Computed values

Q: What does r2SCAN meta-GGA give for PtPd2CuO6 (Cmmm)?
A: The compression modulus is 201 GPa.

Task: estimate the r2SCAN shifted to the HSE06 gap result for V2Cr2MgS8 (Imm2).
Answer: long-wavelength limit of the optical refractive index n_∞ 3.37, electronic contribution to the dielectric constant 11.3, real refractive index (589 nm) 3.20, long-wavelength Δn 0.428, double refraction for 589 nm light 0.272 and direct absorption onset at α = 1 μm⁻¹ 0.79 eV

Task: estimate the r2SCAN meta-GGA result for Zn9Cu3Zr (C2/m).
Answer: Im ε_inter at ħω = 3 eV 18 and Im ε_inter at ħω = 5 eV 7.0

Q: What does r2SCAN meta-GGA give for Au2AmS4O16 (C2/m)?
A: The S–O nearest-neighbor distance is 1.46 Å, the Au–O nearest-neighbor distance is 2.00 Å and the Am–O nearest-neighbor distance is 2.45 Å.

Q: What does r2SCAN+rVV10 give for Cs2DyLuS4 (P-3m1)?
A: The V_zz at the Cs nucleus is -19.1 ×10²¹ V/m², the EFG asymmetry parameter η at the Cs site is 0.00, the Cs quadrupolar coupling constant C_Q (absolute value) is 1.58 MHz, the highest-frequency Cs NQR line is 0.339 MHz, the V_zz at the Lu nucleus is 5.84 ×10²¹ V/m² and the EFG asymmetry parameter η at the Lu site is 0.00.

Task: estimate the r2SCAN meta-GGA result for SmKP2S7 (P21/c).
Answer: electron density-of-states effective mass 6.4 m₀, effective density of states at the conduction band edge at 300 K 4e+20 cm^-3, energy of the next conduction band above the lowest one 0.00 eV, effective mass (holes) 3.8 m₀, density of states effective mass of holes 5.8 m₀ and hole effective density of states (Nv) at 300 K 3.5e+20 cm^-3

Q: What does r2SCAN meta-GGA give for Zn2Ni4Y (I4/mmm)?
A: The electronic density of states at the Fermi level N(E_F) is 0.66 per eV per atom.

Q: What does r2SCAN meta-GGA give for Ti2TaMo2 (R-3m)?
A: The mean Bader effective charge Q_B of Ti is 1.10 e, the mean Bader effective charge Q_B of Ta is 0.03 e and the mean Bader effective charge Q_B of Mo is -1.12 e.

Q: What does r2SCAN meta-GGA give for Y4SnCSb (Cmcm)?
A: The Sb quadrupolar coupling constant C_Q (absolute value) is 107 MHz and the highest-frequency Sb NQR line is 32.1 MHz.

Task: estimate the r2SCAN meta-GGA result for Pt4ScSr2Ge3 (P-4m2).
Answer: CIE L* 72, redness (a*) -1, b* 2 and colour coordinate C* (CIELAB) 2

Q: What does r2SCAN meta-GGA give for AuLaSrO3 (Cmcm)?
A: The formation energy per atom is -2.52 eV atom⁻¹.

Task: estimate the r2SCAN+U result for TiMnBi2O6 (Pm).
Answer: splitting between the top valence band and the next same-spin band 0.00 eV